We ran r²SCAN+rVV10 with HSE06 band edges on P-4m2 Ga2AsP(001) [zincblende (100)] on I41/amd TiO2(112) and found that its ΔE_v (film relative to the substrate) is 3.32 eV and its ΔE_c (film relative to the substrate) is 1.48 eV.